* non-crystalline In–Ga–Zn oxide with [In]:[Ga]:[Zn] = 2:1:3, O atom (neighbours Ga at 1.95 Å (which has 5 O), Zn at 2.11 Å (3 O), In at 2.34 Å (5 O), In at 2.36 Å (6 O), In at 2.46 Å (5 O); 2.1 Å from the defect) at an O vacancy (charge 0; the missing O was bonded to 2 In and 1 Zn; nearest metals Zn at 1.3 Å, In at 2.1 Å, In at 2.2 Å, Ga at 2.9 Å and Ga at 3.0 Å): r²SCAN ΔSCF (remark: not checked against measurements; a learned potential made the glass) core-electron binding energy shift ΔCEBE of O 1s from the O mean in the defect-free film 0.12 eV
* non-crystalline In–Ga–Zn oxide with [In]:[Ga]:[Zn] = 1:4:1, O atom (of a hydroxyl; neighbours Ga at 1.92 Å (which has 5 O), Ga at 1.92 Å (5 O); H at 0.973 Å; 0.97 Å from the defect) at an O vacancy holding two H (charge +2; as one H on metal and a hydroxyl; the missing O was bonded to 2 Ga and 1 Zn; nearest metals Ga at 1.8 Å, Ga at 1.9 Å, Zn at 2.6 Å, Ga at 2.9 Å and Ga at 3.7 Å): LAK ΔSCF on r²SCAN geometries (remark: a learned potential made the glass; without the cell's charged background, about 0.2 eV higher per unit of positive charge) core-electron binding energy shift ΔCEBE of O 1s from the O mean in the defect-free film 1.89 eV